Calculated properties

Compound; Space group; Case; Functional; Remark; Result; measured
LiCdBO3; P-1; (110) surface, 13.1 Å film; r²SCAN; -; electron affinity 2.50 eV; -
stannite copper cadmium tin selenide; -; Na_{Sn}, 1 out of 4; r²SCAN; -; substitution energy 0.67 eV; -
ordered Sn0.0625Ge0.1875Si0.75; P1; V_{Ge}^× (site 1 of 3), supercell of 48 atoms; MS0; -; "net spin moment of the cell 0.001 μB; largest spin moment on one atom 0.000 μB"; -
Ti4WAl2C3; R3m; V_{W}^×, 40-atom supercell, referenced to the pure elements; optPBE-vdW; doubtful: it includes the strain energy of another functional's geometry; formation energy 2.57 eV; -
titanium dioxide-II; Pbcn; -; HISS; -; calculated smallest direct gap 5.061 eV; TiO2 (anatase, I41/amd): smallest direct gap 3.5 eV
YScAs(100) surface; P4/nmm; 12.2 Å thick layer; HSE; -; density of states within about 0.2 eV of the Fermi level 0.765 states/eV per atom; -
Co2Cu2Ni; C2/m; -; HSE; doubtful: it relaxed to a cell whose proportions differ from the given one's by over 8%; "density of states within about 0.4 eV of the Fermi level 0.322 states/eV per atom; spin polarisation near the Fermi level -30.77 %; largest spin moment on one atom 2.074 μB; energy of mixing from Co4Ni and Cu4Ni in the I4/m structure 27.07 meV/atom"; -
LaRh2CoGa4; R-3m; -; HSE; doubtful: it includes the strain energy of another functional's geometry; formation energy -0.68 eV/atom; -
CaMgCu; P21/c; (010) surface, 8.5 Å film; GGA-PBEsol; -; density of states within about 0.2 eV of the Fermi level 0.609 states/eV per atom; -
Cd2HgTe3; Cmc21; -; LDA; -; calculated band gap 0.00 eV; -
Y2SiI2; R-3m; -; r2SCAN+D3(BJ); -; volume 32.3 Å³/atom; -
gupeiite (triiron silicide); -; Li_{Si}, 1 out of 8; LDA; -; "density of states within about 0.4 eV of the Fermi level 1.104 states/eV per atom; spin polarisation near the Fermi level 27.95 %; largest spin moment on one atom 2.276 μB"; -
lithium arsenide (Li3As); P63/mmc; Li_{i}^×, supercell of 24 atoms; r²SCAN; -; largest shift of a host atom 0.539 Å; -
TaNbMoMn; P4mm; Cr_{Mn}, 1 out of 8; mBEEF; doubtful: it includes the strain energy of another functional's geometry; substitution energy 0.31 eV; -
NbAu2; P6/mmm; (10-10) surface, 4.0 Å film; TASK; -; density of states within about 0.2 eV of the Fermi level 1.232 states/eV per atom; -
Y8Ti(100) surface; I4/mmm; 10.4 Å thick layer; r2SCAN+D3(BJ)-ATM+SOC; -; density of states within about 0.2 eV of the Fermi level 1.773 states/eV per atom; -